Computed values

carborundum (SiC) [P6₃mc, hexagonal], Al substituting for Si at the Si core of an intrinsic (vacancy-type) Frank partial, polytype 4H, Burgers vector b = 1/4[0001], line sense ⟨11-20⟩, fault lying in (0001), best core structure located, defects 12.3 Å apart along the core | r²SCAN | distance between Al and its closest neighboring atom at the core, charge 0 1.96 Å | Löwdin Q(Al), core site, charge state 0 0.85 e | core-centre distance of the minimum-energy site, charge 0 2.4 Å | Voronoi excess volume, before segregation, of its most favourable core site at charge 0 13.7 %